r²SCAN predicts that chlorine diffusing interstitially in IrSi in #62 (at the energy maximum along the 3D migration pathway, 2 Si and 2 Ir around Cl, host Si pushed off regular sites) has a shortest Cl-Si distance of 2.06 Å, a shortest Cl-Ir distance of 2.23 Å, a distance of Cl from the nearest ideal Si site (a vacated one) of 1.54 Å and a length of Cl's hop of 1.77 Å.